Calculated properties

KYIn2Cl6 (No. 146), R3 configuration, 70% heteroatomic pairs; PET-MAD-S 1.6 (machine-learned potential) (remark: doubtful: it relaxed to a cell whose proportions differ from the given one's by over 8%); energy relative to the R3 ordering with 100% unlike pairs -0.834 meV atom⁻¹
LiNaPb2Cl6 (R3), R3 order with 25% unlike pairs; r2SCAN; energy relative to the R3 ordering with 100% unlike pairs 18.35 meV atom⁻¹
K2ScTlCl6 (No. 146), R3 configuration, 20% heteroatomic pairs; r2SCAN; energy relative to the R3 ordering with 100% unlike pairs -3.283 meV atom⁻¹
Na2MgHgF6 (No. 146), R3 configuration, 77% heteroatomic pairs; vdW-DF (remark: doubtful: it includes the strain energy of another functional's geometry); energy relative to the R3 ordering with 100% unlike pairs 0.866 meV atom⁻¹
Mg2LaBiO6 (R3), R3 order with 62% unlike pairs; r2SCAN; energy relative to the R3 ordering with 100% unlike pairs 81.22 meV atom⁻¹
NaLiTa2O6 (No. 146), R3 configuration, 46% heteroatomic pairs; LDA (remark: doubtful: it includes the strain energy of another functional's geometry); energy relative to the R3 ordering with 100% unlike pairs 47.30 meV atom⁻¹
KScBi2O6 (R3), R3 order with 25% unlike pairs; SevenNet-l3i5 (machine-learned potential); energy relative to the R3 ordering with 100% unlike pairs -12.28 meV atom⁻¹
NaBi2TaO6 (No. 146), R3 configuration, 46% heteroatomic pairs; MACE-MPA-0 (machine-learned potential); energy relative to the R3 ordering with 100% unlike pairs 34.71 meV atom⁻¹